Computed values

| compound | space group | system | functional | remark | initial-state Zr 3d binding-energy shift from the perfect crystal (one atom 1.9 Å from the defect's centre) [eV] | initial-state Zr 3d binding-energy shift from the perfect crystal (one atom 2.4 Å from the defect's centre) [eV] | initial-state Zr 3d binding-energy shift from the perfect crystal (one atom 2.9 Å from the defect's centre) [eV] | initial-state Zr 3d binding-energy shift from the perfect crystal (one atom 3.1 Å from the defect's centre) [eV] | initial-state Zr 3d binding-energy shift from the perfect crystal (one atom 4.2 Å from the defect's centre) [eV] | initial-state Zr 3d binding-energy shift from the perfect crystal (one atom 4.5 Å from the defect's centre) [eV] |
|---|---|---|---|---|---|---|---|---|---|---|
| monoclinic ZrO2 | P21/c | Cl on O's site next to interstitial H, charge +2, on the O site with 3 Zr at 2.05 to 2.16 Å | r2SCAN | such values missed their lab check, which had only other elements | 0.58 | 0.56 | 0.48 | 0.58 | 0.43 | 0.27 |